Computed values

Formula & Symmetry & Case & Functional & Ga Bader charge q (ground state) [e] & Shift in the QTAIM atomic charge of Ga from its value in the defect-free crystal [e] \\
\hline
InGaZnO₄ (indium gallium zinc oxide) & P2/m & Ga monovacancy (VGa), Ga and Zn ordered in rows, charge -3, atom: Ga with 5 O at 1.86 to 2.02 Å, 3.0 Å from the defect & r2SCAN & 1.93 & 0.00 \\
wurtzite gallium mononitride & P6₃mc & Al dopant on a Ga site (AlGa), charge 0, atom: Ga with 4 N at 1.95 Å, 3.2 Å from the defect & r2SCAN & 1.61 & 0.00 \\